When ScBiSe2Te (R3m) is calculated with PET-OMat-S+D3(BJ) (machine-learned potential), the ΔHf is -1.0 eV/atom.